r2SCAN-D4//ωB97X-D3(BJ) gives gaseous ZrI2 (name: zirconium diiodide) an IE_v of 7.34 eV. B2GP-PLYP-D3(BJ)//ωB97X-D3(BJ) predicts that gaseous InHF2 (name: difluorohydridoindium) (remark: not checked against measurements) has an IE_v of 12.71 eV, an adiabatic IE with rearrangement upon ionization of 8.84 eV, a vertical electron affinity (VEA) of 0.21 eV, an electron affinity (adiabatic) of 1.51 eV and a VDE (anion) of 2.56 eV. B2GP-PLYP-D3(BJ)//ωB97X-D3(BJ) gives gaseous AuH (name: gold monohydride) (remark: not checked against measurements) an IE_v of 10.15 eV, an adiabatic ionization energy of 10.15 eV, a vertical electron affinity (VEA) of 0.64 eV, an electron affinity (adiabatic) of 0.68 eV and a VDE (anion) of 0.78 eV. ωB97M-V//ωB97X-D3(BJ) predicts that gaseous AlClBr (name: bromochloroaluminium) (remark: not checked against measurements) has an IE_v of 8.56 eV, a vertical electron affinity (VEA) of 1.95 eV, an electron affinity (adiabatic) of 2.51 eV and a VDE (anion) of 2.99 eV. B2GP-PLYP-D3(BJ)//ωB97X-D3(BJ) gives gaseous HfCp(NMe2)2 (name: (cyclopentadienyl)bis(dimethylamido)hafnium) (remark: not checked against measurements) an IE_v of 5.36 eV and an adiabatic ionization energy of 5.16 eV. r2SCAN-D4//ωB97X-D3(BJ) gives gaseous MgBr (name: magnesium monobromide) (remark: not checked against measurements) an IE_v of 7.75 eV, an adiabatic ionization energy of 7.69 eV, a vertical electron affinity (VEA) of 1.33 eV, an electron affinity (adiabatic) of 1.46 eV and a VDE (anion) of 1.58 eV. PBE0-D3(BJ)//ωB97X-D3(BJ) predicts that gaseous Mo(C2Me2)(CO)4 (name: (2-butyne)tetracarbonylmolybdenum) (remark: not checked against measurements) has an IE_v of 7.54 eV, an adiabatic ionization energy of 7.33 eV, a vertical electron affinity (VEA) of 0.61 eV, an electron affinity (adiabatic) of 0.91 eV and a VDE (anion) of 1.73 eV. ωB97M-V//ωB97X-D3(BJ) predicts that gaseous WSF (name: fluorosulfidotungsten) (remark: not checked against measurements) has an IE_v of 9.20 eV, an adiabatic ionization energy of 8.48 eV and a vertical electron affinity (VEA) of 2.06 eV. B2GP-PLYP-D3(BJ)//ωB97X-D3(BJ) predicts that gaseous PMe2(SMe) (name: (methanethiolato)dimethylphosphine) (remark: not checked against measurements) has an IE_v of 8.45 eV and an adiabatic ionization energy of 7.64 eV. r2SCAN-D4//ωB97X-D3(BJ) gives gaseous SnClI (name: chloroiodotin) (remark: not checked against measurements) an IE_v of 9.23 eV, an adiabatic ionization energy of 9.12 eV and an electron affinity (adiabatic) of 1.82 eV. CCSD(T)//ωB97X-D3(BJ) gives gaseous SiMe3(NC4H8) (name: trimethyl(pyrrolidino)silane) (remark: not checked against measurements) an IE_v of 8.07 eV and an adiabatic ionization energy of 7.38 eV. CCSD(T)//ωB97X-D3(BJ) gives gaseous BiCl2 (name: bismuth dichloride) (remark: not checked against measurements) an IE_v of 8.33 eV, an adiabatic ionization energy of 8.31 eV, a vertical electron affinity (VEA) of 1.96 eV, an electron affinity (adiabatic) of 2.41 eV and a VDE (anion) of 3.45 eV. r2SCAN-D4//ωB97X-D3(BJ) predicts that gaseous FeCp(OH) (name: (cyclopentadienyl)(hydroxo)iron) (remark: not checked against measurements) has an IE_v of 7.67 eV, a vertical electron affinity (VEA) of 0.61 eV, an electron affinity (adiabatic) of 0.71 eV and a VDE (anion) of 0.88 eV. B2GP-PLYP-D3(BJ)//ωB97X-D3(BJ) gives gaseous Al(tBu)Cl2 (name: (tert-butyl)dichloroaluminium) an IE_v of 9.59 eV and an adiabatic ionization energy of 8.67 eV. CCSD(T)//ωB97X-D3(BJ) predicts that gaseous LaCl3(PH3) (name: trichloro(phosphine)lanthanum) (remark: not checked against measurements) has an IE_v of 10.88 eV, an adiabatic ionization energy of 9.39 eV, a vertical electron affinity (VEA) of 0.52 eV, an electron affinity (adiabatic) of 1.07 eV and a VDE (anion) of 1.40 eV. B2GP-PLYP-D3(BJ)//ωB97X-D3(BJ) predicts that gaseous TiH (name: titanium monohydride) (remark: not checked against measurements) has an IE_v of 6.53 eV, an adiabatic ionization energy of 6.52 eV, a vertical electron affinity (VEA) of 0.60 eV, an electron affinity (adiabatic) of 0.63 eV and a VDE (anion) of 0.67 eV. ωB97M-V//ωB97X-D3(BJ) gives gaseous AsH2(NCO) (name: (isocyanato)arsine) (remark: not checked against measurements) an IE_v of 10.04 eV, an adiabatic ionization energy of 9.59 eV, an electron affinity (adiabatic) of 0.69 eV and a VDE (anion) of 2.66 eV. r2SCAN-D4//ωB97X-D3(BJ) predicts that gaseous CrCp2 (name: bis(cyclopentadienyl)chromium) has an IE_v of 5.48 eV and an adiabatic ionization energy of 5.43 eV. ωB97M-V//ωB97X-D3(BJ) predicts that gaseous SnMe(NMe2)3 (name: tris(dimethylamido)(methyl)tin) (remark: not checked against measurements) has an IE_v of 7.52 eV, an adiabatic ionization energy of 7.02 eV, an electron affinity (adiabatic) of 0.04 eV and a VDE (anion) of 1.58 eV. r2SCAN-D4//ωB97X-D3(BJ) predicts that gaseous TaClBr4 (name: tetrabromochlorotantalum) (remark: not checked against measurements) has an IE_v of 9.68 eV, an adiabatic IE with rearrangement upon ionization of 9.20 eV, a vertical electron affinity (VEA) of 2.26 eV, an electron affinity (adiabatic) of 2.54 eV and a VDE (anion) of 2.68 eV. ωB97M-V//ωB97X-D3(BJ) gives gaseous SnMe3(OPh) (name: trimethyl(phenoxo)tin) (remark: not checked against measurements) an IE_v of 7.72 eV, an adiabatic ionization energy of 7.29 eV, an electron affinity (adiabatic) of 0.12 eV and a VDE (anion) of 2.02 eV. B2GP-PLYP-D3(BJ)//ωB97X-D3(BJ) gives gaseous BCl2(O2CH) (name: dichloro(formato)borane) (remark: not checked against measurements) an IE_v of 11.67 eV, an adiabatic ionization energy of 10.64 eV, an electron affinity (adiabatic) of 0.71 eV and a VDE (anion) of 2.63 eV. r2SCAN-D4//ωB97X-D3(BJ) gives gaseous ICl2 (name: iodine dichloride) (remark: not checked against measurements) an IE_v of 9.87 eV, an adiabatic ionization energy of 9.18 eV, a vertical electron affinity (VEA) of 3.38 eV, an electron affinity (adiabatic) of 4.29 eV and a VDE (anion) of 4.22 eV. B2GP-PLYP-D3(BJ)//ωB97X-D3(BJ) predicts that gaseous CuCl(C2H4) (name: chloro(ethylene)copper) (remark: not checked against measurements) has an IE_v of 9.53 eV, a vertical electron affinity (VEA) of 0.04 eV, an electron affinity (adiabatic) of 0.44 eV and a VDE (anion) of 1.25 eV.